First-principles data

GGA-PBE run on BiGe2S5Sb, ultrathin sheet (remark: doubtful) finished: electron affinity (EA) = 4.99 eV
DFT-LDA run on BiSbTe3, ultrathin sheet, +1% biaxial strain in its plane finished: electron affinity (EA) = 4.72 eV
PBE0@PBE run on HfZrSn4S12, sheet finished: electron affinity (EA) = 5.03 eV
revPBE run on S2W, ultrathin sheet, +2% biaxial strain in its plane finished: electron affinity (EA) = 4.20 eV